Simulation summary

| Compound | Space group | Case | Theory | Substitution energy [eV] |
|---|---|---|---|---|
| Cd₄Se₃Te | P3m1 | substitutional In impurity at the Cd site (site 2 of 4), 1 in 16 | r²SCAN | 0.88 |
| TiSiC₂ | P3m1 | substitutional Zr impurity at the Ti site (site 1 of 2), 1 in 8 | GGA-PBE | 0.47 |